First-principles data

SiO2 (P6422) by GGA-PBEsol (remark: doubtful) → hole mass (harmonic mean over directions) 2.683 m_e
CdInAlO4 (R3m), (11-20) surface, 8.3 Å film by PBE+D3 → ionization energy 5.79 eV